Calculated properties

KNaNiF$_{6}$ in No. 216 by r²SCAN+U => net magnetic moment μ 0.0 Bohr magnetons per atom
CaCu$_{5}$ in No. 191 by r²SCAN => theoretical density 6.72 g/cm^3, atomisation energy per atom 3.71 eV/atom, density of states at the Fermi energy 0.38 per eV per atom
hexagonal Pd$_{2}$Ge in No. 189 by r²SCAN => theoretical density 10.50 g/cm^3, atomisation energy per atom 4.55 eV/atom, density of states at the Fermi energy 0.21 per eV per atom [measured: density = 10.69 g/cm³ (Fe2P type, X-ray density)]
CaMg$_{2}$Pd in No. 63 by PBEsol => phonon-limited resistivity along the most conductive direction at 300 K 7.28 μΩ-cm, ratio of the largest to the smallest principal resistivity 1.76
Ag3CuI3Br in R3m by DD-r²SCANH with spin-orbit coupling => DD-r2SCANH minimum direct gap minus fundamental gap 0.00 eV
KLiO in No. 64 by r²SCAN+rVV10 => formation enthalpy -1.6 eV/atom
SnSb$_{2}$Te$_{4}$ in No. 166 by HSE06 => calculated min. direct gap 0.28 eV
Zr$_{5}$C$_{3}$S in No. 186 by r²SCAN => electrical resistivity of a square nanowire 8 nm wide at 300 K (r2SCAN) 46.2 μΩ-cm
ZnSi(BO$_{3}$)$_{2}$ in No. 148 by HSE06 => formation enthalpy -2.4 eV/atom
MgCuGa in No. 74 by r²SCAN => theoretical density 5.68 g/cm^3, decomposition energy (negative if stable) 6 meV per atom, atomisation energy per atom 3.02 eV/atom, density of states at the Fermi energy 0.25 per eV per atom
Be(BF$_{4}$)F in No. 24 by r²SCAN+rVV10 (remark: without LO-TO splitting) => highest Γ-point phonon frequency 1341 cm⁻¹
Y$_{2}$Pt$_{2}$Pb in No. 127 by r²SCAN => volume per atom 22 Å³/atom